Formula & Space group & Theory & Result \\
\hline
Na$_{3}$VO$_{4}$ & Pmn2$_{1}$ & r²SCAN & self-trapped electron level depth 1.98 eV; self-trapping energy E$_{ST}$ for electrons 0.92 eV; V-centered electron polaron level depth 1.98 eV \\
Ruddlesden-Popper NaYTiO$_{4}$ & Pbcm & r²SCAN & self-trapped electron level depth 0.93 eV; self-trapping energy E$_{ST}$ for electrons 0.23 eV; Ti-centered electron polaron level depth 0.93 eV \\
dreyerite (BiVO$_{4}$) & - & r²SCAN & self-trapped electron level depth 1.04 eV; self-trapping energy E$_{ST}$ for electrons 0.47 eV \\